Calculated properties

- AcCuAsH (space group P3m1, #156): r2SCAN volume 18.1 Å³ per atom
- Zr₂FeGe (space group P2₁/m, #11): r2SCAN bulk modulus 126 GPa
- ZnGe₁₃Si₁₇P (space group Pm, #6): r2SCAN states at the Fermi level 0.12 per eV per atom
- Hf₂NbGe₂ (space group P4/mbm, #127): r2SCAN permittivity at 633 nm (ε1) 4.2, permittivity at 633 nm (ε2) 16